Computed values

According to HSE06, Zr on Hf's site next to interstitial O in HfO2 [Pca21] (remark: the host may rearrange around Zr_Hf–O_i(+2); the host may rearrange around O_i(+2)) has a binding energy (positive if they attract) (Fermi level at the host's own trapped hole's level) of -0.07 eV.
According to r2SCAN, N on O's site next to Ti on Zr's site in monoclinic ZrO2 [P21/c] (remark: the host may rearrange around N_O(+3)) has a binding energy (positive if they attract) (N_O(+3) + Ti_Zr(0) → N_O–Ti_Zr(+3)) of 1.13 eV.